{"formula": "NbCo2", "sg": "Fd-3m", "case": "Na substituting for Nb, 1 in 8", "xc": "hybrid DFT (HSE06)", "remark": "doubtful", "cell spin magnetic moment [Bohr magnetons]": 31.56}
{"formula": "wurtzite-stannite Cu2CdGeSe4(1 1 0) surface", "case": "t_film = 10.4 Å", "xc": "HISS", "computed lowest direct bandgap [eV]": 2.133, "experimental value": "bulk Cu2CdGeSe4 (wurtz-stannite, Pmn21): band gap = 1.2 eV (300 K, direct)"}